At the r2SCAN level, Cu2U3Se7 (space group P63) shows a nearest-neighbour bond length d(Cu–Se) of 2.32 Å and a nearest-neighbour bond length d(U–Se) of 2.79 Å.
At the r2SCAN level, Ti4Cr3Mn5 (space group Amm2, orthorhombic) shows a nearest-neighbour bond length d(Cr–Mn) of 2.37 Å, a closest Mn–Mn contact distance of 2.37 Å and a nearest-neighbour bond length d(Ti–Mn) of 2.81 Å.
According to r2SCAN, HfCu2Au8 (space group C2/m, monoclinic) has a nearest-neighbour bond length d(Cu–Au) of 2.68 Å and a nearest-neighbour bond length d(Hf–Au) of 2.83 Å.
At the r2SCAN level, CeMg4N4 (space group C2/m, monoclinic) shows a nearest-neighbour bond length d(Mg–N) of 2.08 Å and a nearest-neighbour bond length d(Ce–N) of 2.36 Å.
At the r2SCAN level, NiPt6Ag (space group P4/mmm, tetragonal) shows a nearest-neighbour bond length d(Ni–Pt) of 2.70 Å, a closest Pt–Pt contact distance of 2.70 Å and a nearest-neighbour bond length d(Pt–Ag) of 2.77 Å.
At the r2SCAN level, Y2AgS (space group Cmcm, orthorhombic) shows a nearest-neighbour bond length d(Y–S) of 2.72 Å and a closest Ag–Ag contact distance of 2.81 Å.
At the r2SCAN level, ScTaPt2 (space group Amm2) shows a nearest-neighbour bond length d(Ta–Pt) of 2.67 Å and a nearest-neighbour bond length d(Sc–Pt) of 2.72 Å.
At the r2SCAN level, La2Rh3Ga (space group R-3m, rhombohedral) shows a nearest-neighbour bond length d(Rh–Ga) of 2.59 Å and a nearest-neighbour bond length d(La–Rh) of 2.89 Å.
According to r2SCAN+rVV10, Ba4RhS (space group C2/m, monoclinic) has a nearest-neighbour bond length d(Ba–Rh) of 2.98 Å and a nearest-neighbour bond length d(Ba–S) of 3.13 Å.
At the r2SCAN level, V6MoCr3 (space group P21/m, monoclinic) shows a nearest-neighbour bond length d(V–Cr) of 2.51 Å, a closest V–V contact distance of 2.51 Å and a nearest-neighbour bond length d(V–Mo) of 2.57 Å.
At the r2SCAN+rVV10 level, TeAt3 (space group C2/m, monoclinic) shows a closest Te–Te contact distance of 2.83 Å, a nearest-neighbour bond length d(Te–At) of 2.94 Å and a closest At–At contact distance of 3.21 Å.
At the r2SCAN+rVV10 level, Cs5BaBr6 (space group C2/m, monoclinic) shows a nearest-neighbour bond length d(Ba–Br) of 3.27 Å and a nearest-neighbour bond length d(Cs–Br) of 3.58 Å.